InBPAs (space group P-4m2) / DFT-PBE / bulk modulus 83 GPa
Li4TiCO6 (space group C2), (001)-plane biaxial strain: -3% / DFT-HSE06 / calculated electronic band gap 6.2 eV